Formula; Method; Interfacial energy per unit area (γ_int) [J/m^2]
ScPt/Ga₂AsP (001) contact; r²SCAN; 0.40
Cr₃Si/Si (110) contact, with segregated H; r²SCAN; 1.64